DFT results

At the DFT (PBEsol) level, the point defect Mg<sub>Cu</sub> (site 1 of 2) in ordered CuIn<sub>0.5</sub>Ga<sub>0.5</sub>Se<sub>2</sub> (space group No. 82) (on 1 of 8 sublattice sites) shows a theoretical E<sub>gap</sub> (HOMO-LUMO) of 0.000 eV.